formula & system & theory & remark & initial-state Bader charge of Mo (no core hole) [e] & Mo Bader charge (core-hole state, incl. hole charge) [e] & initial-state Mo 3d5/2 CLS range over like atoms (max − min) [eV] \\
\hline
bare Mo(110) & surface Mo atom (bonded to 10 Mo, and to Cl of the adsorbate; level with the adsorbate-free surface's top heavy atom; one of 7 alike) beside reacted Si(nPr)Cl3 (split into C3H7Si (on Mo) and 3 × Cl (on Mo)), coverage 0.89 per nm² & r²SCAN on r²SCAN+rVV10 geometries & other products may be lower & 0.13 & -0.29 & 0.07 \\